Computed values

zincblende Ge0.5Si0.5 (#216), Cd at the Si position; r²SCAN with HSE06 band edges (remark: a charge may not be stable); zero-phonon line energy E_ZPL for capture of a hole by the defect with charge -2: 0.81 eV
cubic Y2O3 (#206), Se at the O position; r²SCAN with HSE06 band edges + a polaron self-interaction correction (remark: a charge may not be stable); zero-phonon energy for electron capture at a centre of charge +1: 3.69 eV; relaxation energy E_rel (electron capture, initial charge +1): 1.18 eV; average phonon energy ⟨ħω⟩ for electron trapping at a defect of charge +1: 51 meV; Huang–Rhys factor (lower bound) for electron capture in the +1 charge state: 23.2; classical energy barrier to non-radiative electron capture by the defect in charge state +1: 1.33 eV; emission FWHM at 300 K for electron capture in charge state +1: 0.67 eV
3C-SiC (#216), Mo at the C position; r²SCAN with HSE06 band edges; zero-phonon line energy E_ZPL for capture of a hole by the defect with charge +1: 1.34 eV; dFC (hole capture, initial charge state +1): 0.33 eV; mean energy of the phonons coupled to hole capture by a centre of charge +1: 69 meV; lower bound to the Huang-Rhys S factor for hole capture at a centre in charge state +1: 4.7; classical NMP hole-capture barrier (initial charge state +1): 0.77 eV; emission linewidth at 300 K for hole capture by the +1 charge state: 0.38 eV
rhombohedral YOF (#166), Ti at the Y position; HSE06 (remark: this method missed its lab check on levels); zero-phonon line energy E_ZPL for capture of a hole by the defect with charge 0: 4.08 eV; dFC (hole capture, initial charge state 0): 1.65 eV; mean energy of the phonons coupled to hole capture by a centre of charge 0: 64 meV; lower bound to the Huang-Rhys S factor for hole capture at a centre in charge state 0: 25.8; classical NMP hole-capture barrier (initial charge state 0): 0.89 eV; emission peak energy for radiative hole capture in charge state 0: 2.43 eV
wurtzite AlN (#186), Mn at the Al position; HSE06 (remark: this method missed its lab check on levels); zero-phonon energy for electron capture at a centre of charge 0: 3.31 eV; relaxation energy E_rel (electron capture, initial charge 0): 0.86 eV; average phonon energy ⟨ħω⟩ for electron trapping at a defect of charge 0: 88 meV; Huang–Rhys factor (lower bound) for electron capture in the 0 charge state: 9.8; classical energy barrier to non-radiative electron capture by the defect in charge state 0: 1.75 eV; Eem (radiative e⁻ capture, initial charge 0): 2.45 eV
ZnInGaO4 (#160), K at the Zn position; HSE06 (remark: a lower state may be missing; not checked against measurements); zero-phonon energy for electron capture at a centre of charge 0: 2.33 eV; relaxation energy E_rel (electron capture, initial charge 0): 1.18 eV; average phonon energy ⟨ħω⟩ for electron trapping at a defect of charge 0: 45 meV; Huang–Rhys factor (lower bound) for electron capture in the 0 charge state: 25.9; classical energy barrier to non-radiative electron capture by the defect in charge state 0: 0.28 eV; Eem (radiative e⁻ capture, initial charge 0): 1.15 eV
InAl7N8 (Cm), Ag on Al's site, an ordered alloy, on the 2a site with 4 N neighbours at a mean 1.91 Å; r²SCAN with HSE06 band edges + a polaron self-interaction correction; zero-phonon energy for electron capture at a centre of charge -1: 1.89 eV; relaxation energy E_rel (electron capture, initial charge -1): 0.61 eV; average phonon energy ⟨ħω⟩ for electron trapping at a defect of charge -1: 74 meV; Huang–Rhys factor (lower bound) for electron capture in the -1 charge state: 8.2; classical energy barrier to non-radiative electron capture by the defect in charge state -1: 0.68 eV; emission FWHM at 300 K for electron capture in charge state -1: 0.53 eV
tetragonal GeO2, C at the O position; HSE06; zero-phonon line energy E_ZPL for capture of a hole by the defect with charge -1: 2.12 eV; dFC (hole capture, initial charge state -1): 0.90 eV; mean energy of the phonons coupled to hole capture by a centre of charge -1: 74 meV; lower bound to the Huang-Rhys S factor for hole capture at a centre in charge state -1: 12.0; classical NMP hole-capture barrier (initial charge state -1): 0.42 eV; emission peak energy for radiative hole capture in charge state -1: 1.22 eV